DFT results

Task: estimate the DFT-LDA result for SrCaSe4 (P2/c, #13) (remark: doubtful: this method may have relaxed the cell to another structure than the given one).
Answer: electron effective mass m* 0.33 m_0

Task: estimate the DFT (PBEsol) result for Al3P2As (P3m1).
Answer: electron effective mass m* 0.32 m_0

Q: What does DFT (r2SCAN) give for GaSc2Al2N5 (C2, #5)?
A: The electron effective mass m* is 1.23 m_0.

Q: What does DFT (r2SCAN) give for Zr3GeO8 (C2/m)?
A: The electron effective mass m* is 0.66 m_0.

Q: What does r2SCAN+D3(BJ) give for CuAgS2C2O6F6 (R3, #146)?
A: The electron effective mass m* is 1.07 m_0.

Task: estimate the DFT (r2SCAN) result for Ag3TiF7 (Cm, #8).
Answer: electron effective mass m* 0.74 m_0

Task: estimate the rVV10 result for Ca2CdI2Br4 (C2/m, #12).
Answer: electron effective mass m* 0.35 m_0

Task: estimate the DFT (r2SCAN) result for RbNaTe (P4/nmm, #129).
Answer: electron effective mass m* 0.24 m_0

Q: What does vdW-DF3-opt2 give for Al3NPAs (Imm2)?
A: The electron effective mass m* is 0.15 m_0.

Task: estimate the DFT (PBEsol) result for Ti4Pt4Pb3Si (Pmm2, #25).
Answer: electron effective mass m* 1.45 m_0

Q: What does BLYP give for LuIrF6 (R-3, #148) (remark: doubtful)?
A: The electron effective mass m* is 1.77 m_0.

Task: estimate the DFT (PBEsol) result for Lu4Se3S3 (Pmc21, #26).
Answer: electron effective mass m* 0.32 m_0

Task: estimate the BEEF-vdW result for LiScAlBiO6 (R3).
Answer: electron effective mass m* 0.44 m_0

Q: What does DFT (r2SCAN) give for CdIn2SnO6 (R-3, #148)?
A: The electron effective mass m* is 0.21 m_0.

Q: What does LDA+U give for Ca2CuO2Cl (R-3m)?
A: The electron effective mass m* is 0.68 m_0.

Task: estimate the r2SCAN+rVV10 result for Mg2SiGeAs4 (I-4, #82).
Answer: electron effective mass m* 0.53 m_0